Computed values

With PBE+D4, we obtain for an arsenic substitutional on selenium (site 3 of 3) in In3GaTeSe3 [P3m1] (x_As = 16.7%) (remark: doubtful) a cell spin magnetic moment of 0.156 μ_B and a maximum local spin moment of 0.078 μ_B.
With DFT-PBE, we obtain for a mercury substitutional on lithium (site 2 of 2) in Li4AgCl5 [R-3m] (1-in-12 replacement) (remark: doubtful) a cell spin magnetic moment of 0.123 μ_B and a maximum local spin moment of 0.037 μ_B.
Calculations on a neutral nitrogen vacancy in LiH2N [C2] (supercell of 32 atoms) with DFT-PBEsol yield a cell spin magnetic moment of 1 μ_B and a maximum local spin moment of 0.058 μ_B.
Calculations on a neutral indium vacancy (site 3 of 5) in In5Al3N8 [Cm] (supercell of 32 atoms) with DFT-HSE06 yield a cell spin magnetic moment of 3 μ_B and a maximum local spin moment of 0.581 μ_B.
With DFT-r2SCAN, we obtain for a neutral tin vacancy in Mg2SnSiN4 [I-4] (supercell of 32 atoms) a cell spin magnetic moment of 4 μ_B and a maximum local spin moment of 0.566 μ_B.
With DFT-PBEsol, we obtain for a phosphorus substitutional on oxygen in GeO2 (germanium dioxide) [I41/amd] (1-in-20 replacement) a cell spin magnetic moment of 1 μ_B and a maximum local spin moment of 0.377 μ_B.
Calculations on a tungsten substitutional on titanium in vacancy-ordered double perovskite rubidium hexachlorotitanate [Fm-3m] (1-in-4 replacement) with WC yield a cell spin magnetic moment of 2 μ_B and a maximum local spin moment of 1.267 μ_B.
With DFT-PBE, we obtain for a neutral oxygen vacancy (site 1 of 12) in WO3 (tungsten trioxide) [P-1] (supercell of 32 atoms) (remark: doubtful: the moment doesn't fit the electron count, so bands are partly filled on this k-mesh) a cell spin magnetic moment of 0.666 μ_B and a maximum local spin moment of 0.171 μ_B.